r2SCAN run on wurtzite-derived Zn₃MoN₄ finished: net spin moment = 0.0 μ_B/atom